r²SCAN run on Mo4S13Se4Te3Ti3Zr3 [P3, trigonal] finished: enthalpy of formation = -1.22 eV per atom
HSE06 run on CdN4ZnZr2 [P3m1, trigonal] finished: total magnetic moment per atom = 0.00 Bohr magnetons per atom
r²SCAN run on BiCo2SnTiV [I-4, tetragonal], non-spin-polarized finished: atomic volume = 16.9 A^3/atom
r²SCAN run on LiN4Si6 [Cc, monoclinic] finished: total magnetic moment per atom = 0.00 Bohr magnetons per atom